First-principles data

[LDA] WVSeTe3 (P3m1) (remark: doubtful: it includes the strain energy of another functional's geometry): formation energy = -0.29 eV atom⁻¹
[PBEsol] Mg2Zn3O5 (Imm2): lattice parameter a = 3.233 Å, lattice parameter b = 16.09 Å, unit-cell edge length c = 4.560 Å, ρ = 4.548 g/cm^3, mean NN distance = 1.970 Å, shortest center-to-vertex distance in the Zn coordination polyhedron = 1.970 Å